rhombohedral perovskite LaAlO₃, complex formed by a vacancy on the Al sublattice and a N atom occupying an O lattice site, charge +2, atom: Al with 5 O at 1.78 to 1.88 Å, 3.6 Å from the defect / PBEsol ΔSCF on r2SCAN geometries (remark: such values missed their lab check, which had only other elements) / Al 2p core-level shift relative to the perfect crystal 0.42 eV
h-BN, complex formed by a C atom occupying a N lattice site and an Al atom occupying a B lattice site, at the measured lattice, charge +1, atom: Al with 3 N at 1.78 to 1.98 Å and 1 C at 1.91 Å, part of the defect / PBEsol ΔSCF on r2SCAN geometries (remark: such values missed their lab check, which had only other elements; less sure, as charge may have moved towards the hole) / ΔEB(Al 2p) relative to Al_B (q = 0) 1.27 eV
Al₂O₃ on In₃GaZn₂O₈ (both amorphous), Al atom (bonded to 1 H at 1.67 Å and 3 O at 1.73 to 1.77 Å; bonded to the added H; 0.4 Å into the amorphous Al2O3 from the interface) at an O vacancy with added H (charge +1; 0.8 Å into the amorphous In3GaZn2O8 from the interface) in a stack / HSE06 ΔSCF (remark: atoms' shifts narrowly missed their lab check; one small model of the interface; the frozen core made Al's shifts 12% off in test molecules) / defect-induced shift in the Al 2p binding energy of the same atom 0.54 eV
2H-AlN, complex formed by a native N interstitial and a Sc atom occupying an Al lattice site, charge -1, atom: Al with 5 N at 1.88 to 1.93 Å, 1.9 Å from the defect / HSE06 ΔSCF on r2SCAN geometries (remark: such values missed their lab check, which had only other elements) / Al 2p core-level shift relative to the perfect crystal -0.85 eV